{"compound": "Sc11Nb3O24", "space_group": "P1, triclinic", "system": "N on the O site, Wyckoff position 1a (0.44, 0.84, 0.76)", "method": "r2SCAN with HSE06 band edges", "transition level above valence band (+3/+2) [eV]": 0.88, "transition level below conduction band (+3/+2) [eV]": 3.64}